Calculated properties

Compound; Symmetry; System; Theory; Theoretical minimum direct band gap [eV]
(110)-oriented ULi4O5 surface; I4/m, no. 87; film thickness 18.9 Å; TASK; 2.563